detailed balance with unit sticking on optB88-vdW//rev-vdW-DF2 run on SiO* on Ru(0001) (remark: the same calculation in rev-vdW-DF2 missed its lab check on binding energies) finished: desorption rate constant at 200 °C, log10(k/s⁻¹) = -11.5, desorption rate constant at 300 °C, log10(k/s⁻¹) = -6.6, desorption rate constant at 400 °C, log10(k/s⁻¹) = -3.3
detailed balance with unit sticking on optB88-vdW//rev-vdW-DF2 run on MoOCl3 adsorbed on Si-terminated hexagonal MoSi2(10-11) (remark: the same calculation in rev-vdW-DF2 missed its lab check on binding energies; some starts fell apart, so it may be short-lived) finished: desorption rate constant at 200 °C, log10(k/s⁻¹) = -13.5, desorption rate constant at 300 °C, log10(k/s⁻¹) = -7.8, desorption rate constant at 400 °C, log10(k/s⁻¹) = -3.9
detailed balance with unit sticking on RPBE//rev-vdW-DF2 run on MoO2F adsorbed on Mo(111) (remark: the same calculation in rev-vdW-DF2 missed its lab check on binding energies) finished: desorption rate constant at 200 °C, log10(k/s⁻¹) = -34.8, desorption rate constant at 300 °C, log10(k/s⁻¹) = -25.4, desorption rate constant at 400 °C, log10(k/s⁻¹) = -18.8